When the sodium thallium strontium oxide Na2Tl4Sr9O12 in C2/m, #12 is calculated with r²SCAN+rVV10, the net spin moment is 0.00 Bohr magnetons per atom. When the barium yttrium boride Ba2Y9B12 in P321, #150 is calculated with r²SCAN+rVV10 (remark: the magnetic order is undecided), the net spin moment is 0.12 Bohr magnetons per atom. When the Li-Rh-In compound LiRh5In6 in Pmmn, #59 is calculated with r²SCAN+rVV10, the net spin moment is 0.00 Bohr magnetons per atom. We ran r²SCAN+rVV10 on LiNiCuZnSb2 in R3m and found that its net spin moment is 0.00 Bohr magnetons per atom.